Formula	System	Method	new B-C bond length in the product [Å]	new H-Si bond length in the product [Å]
4H-SiC(0001) with bilayer-height steps and H termination away from the reaction site	reaction BH3(g) → BH2* + H* (dissociative adsorption; BH2 goes to the C atom and H to the Si atom) at an atom of a step's edge and the lower terrace's nearest (bare C and bare Si), A = 2.62 nm² per surface cell	r2SCAN+rVV10	1.55	1.49